Simulation summary

Within DFT-PBEsol, WTaCN in R3m is found to have a mass per unit volume of 15.20 g/cm3, a ⟨d$_{NN}$⟩ of 2.136 Å, a cell length a of 3.118 Å, a unit-cell edge length c of 15.21 Å and a mean W-site bond distance (CN = 6) of 2.220 Å.

Ga$_4$TeSe$_3$ in P3m1 (-2.25% uniaxial deformation along [1-100]) was studied in HSE06@PBE, where its calculated minimum direct band gap equals 1.084 eV.

Within r2SCAN+D4, AgCuAs₂Se₂ in No. 31 (on the lattice of AgCuAs2S2) is found to have a DOS near E$_F$ (about ±0.4 eV) of 0.106 states/eV per atom.

Hg$_2$Cd$_3$Se$_5$ in I-4m2 ((110)-plane biaxial strain: -1.2%) was studied in PET-OMat-S (machine-learned potential), where its mean atomic volume equals 30.0 Å³/atom.

Within DFT-PBEsol, TiCoK$_2$O$_4$ in Pmm2 (pressurized to 4 GPa) is found to have a mean atomic volume of 11.4 Å³/atom.

Within PBE+D3(BJ), Al$_2$TeSe in R3m (remark: doubtful) is found to have a unit-cell edge length c of 24.93 Å.

Within DFT-PBE, Al$_4$C$_2$Ge in R3m is found to have a mean atomic volume of 14.7 Å³/atom.

Within PET-OMat-S (machine-learned potential), Tl3ZnCl5 in I4/mcm is found to have a mean atomic volume of 30.2 Å³/atom.

Within DFT (LDA), w-BN in P6$_3$mc is found to have a static ε$_r$ of 6.7. Experimentally, BN (cubic) has a static permittivity of 7.1 (polycrystal, 298 K, hot-pressed compact of crystallites, infrared reflectivity oscillator analysis).

Mn$_2$Na$_2$B$_2$O$_7$ in Cc was studied in DFT-r2SCAN, where its net magnetization equals 0.61 μB/atom.

Within DFT-PBEsol, Cd$_3$BeO$_4$ in I-42m is found to have a mean atomic volume of 13.2 Å³/atom.

VAgBaF$_7$ in C2 was studied in PBE+U, where its mean atomic volume equals 15.7 Å³/atom.

AlScN$_2$ in P3m1 (+3.6% uniaxial deformation along [11-20]) was studied in GW (G0W0@PBE), where its calculated minimum direct band gap equals 4.095 eV.

GaSc$_2$N$_3$ in P-3m1 ((0001)-plane biaxial strain: -0.75%) was studied in DFT-HSE06, where its calculated minimum direct band gap equals 3.163 eV.

WFeSn$_2$O$_6$ in C2/m was studied in DFT-r2SCAN, where its calculated lowest unoccupied minus highest occupied band energy on the Brillouin-zone sampling grid (can exceed the band gap, 0 if smaller than 0.1 eV) equals 0.53 eV.

B20 CoSi in P213 (-2% uniaxial strain along [001]) was studied in PET-OMat-S (machine-learned potential), where its strain energy per atom equals 4.057 meV atom⁻¹ and its σ (uniaxial, tension positive) equals -6.145 GPa.

BiGa$_2$Br in P-6m2 was studied in r2SCAN+rVV10, where its DOS near E$_F$ (about ±0.2 eV) equals 0.244 states/eV per atom.

Within DFT-r2SCAN, Rb2LiVS4 in Fddd (on the lattice of Cs2LiVS4) is found to have a calculated minimum direct band gap of 1.892 eV.

ZnNiNb$_3$ in I4mm (+1.6% axial strain along [100] at fixed cross-section) was studied in DFT-PBE, where its ⟨d$_{NN}$⟩ equals 2.736 Å, its shortest Ni nearest-neighbour distance equals 2.678 Å and its longest Ni–neighbour distance in the first coordination sphere equals 3.345 Å.

TaBiBa$_2$O$_6$ in Pmm2 was studied in rev-vdW-DF2, where its mean atomic volume equals 17.7 Å³/atom.

NbTaLa$_2$O$_8$ in C2 was studied in DFT-PBEsol (remark: doubtful), where its m$_h$* (harmonic average over directions) equals 2.111 m0.

Within DFT-PBEsol, a 2D slab of NiIBr (under an in-plane biaxial strain of +4%) is found to have a ⟨d$_{NN}$⟩ of 2.625 Å, a vertical height h between the lowest and highest atoms of 2.748 Å, a shortest I nearest-neighbour distance of 2.677 Å and a longest I–neighbour distance in the first coordination sphere of 2.677 Å.

SnHfO$_4$ in P2$_1$/m was studied in DFT (LDA), where its m$_h$* (harmonic average over directions) equals 1.875 m0.

Pt10AuAlP2 in Pmmm (+0.75% biaxial strain in the (001) plane) was studied in MACE-MPA-0 (machine-learned potential), where its strain energy per atom equals 1.081 meV atom⁻¹ and its avg. in-plane stress (+ = tension) equals 1.457 GPa.

Within DFT-PBEsol, BaCdC2O6 in R-3m is found to have a mass per unit volume of 4.535 g/cm3, a ⟨d$_{NN}$⟩ of 1.555 Å, a cell length a of 5.134 Å, a unit-cell edge length c of 17.79 Å and a mean Cd-site bond distance (CN = 6) of 2.255 Å.

Zr$_2$PbBaO$_6$ in P4/mmm (-1.5% uniaxial deformation along [110]) was studied in PET-OMAD-S (machine-learned potential), where its strain energy per atom equals 2.020 meV atom⁻¹ and its σ (uniaxial, tension positive) equals -3.027 GPa.

SnO$_2$ in P3$_2$21 was studied in DFT-PBEsol, where its mass per unit volume equals 5.070 g/cm3, its ⟨d$_{NN}$⟩ equals 1.957 Å, its cell length a equals 5.228 Å, its unit-cell edge length c equals 6.256 Å and its mean Sn-site bond distance (CN = 4) equals 1.963 Å. Measurements on SnO2 (P42/mnm) find a density of 6.95 g/cm³ (298 K).

AlTa$_6$GeC$_4$ in P-6m2 was studied in LAK, where its DOS near E$_F$ (about ±0.4 eV) equals 0.291 states/eV per atom.

Within rev-vdW-DF2, ZnPbSe$_2$ in R3m is found to have a CBM effective mass of 0.43 m0.

Zr$_3$HfN$_4$ in Cmmm was studied in PET-OMat-S (machine-learned potential) (remark: without LO-TO splitting), where its top zone-centre optical mode equals 491 1/cm.

Within DFT-PBEsol, L12 NbCo3 in Pm-3m is found to have a mass per unit volume of 9.736 g/cm3, a ⟨d$_{NN}$⟩ of 2.534 Å, a cell length a of 3.583 Å and a mean Co-site bond distance (CN = 12) of 2.534 Å.

Nb$_2$TiSnS$_8$ in P3m1 was studied in PET-MAD-S 1.6 (machine-learned potential) (remark: doubtful: it includes the strain energy of another functional's geometry), where its formation energy equals -1.07 eV per atom.